Simulation summary

Compound	Symmetry	Method	Remark	Result
monoclinic CaInO2I	C2/m	GGA-PBEsol	-	directionally averaged hole effective mass (harmonic mean) 0.916 m0; Voigt–Reuss–Hill shear modulus 20.92 GPa; modulus of elasticity (Hill average) 55.78 GPa; Poisson's ratio (Hill) 0.333; longitudinal acoustic velocity (polycrystalline average) 4.025 km/s
trigonal BaRaPd2O6	P3m1	r2SCAN meta-GGA	doubtful	directionally averaged hole effective mass (harmonic mean) 2.096 m0
tetragonal CaSnO2S	P4mm	DFT-LDA	doubtful	directionally averaged hole effective mass (harmonic mean) 1.138 m0
rhombohedral KRb2ScCl6	R-3	r2SCAN meta-GGA	doubtful	directionally averaged hole effective mass (harmonic mean) 5.817 m0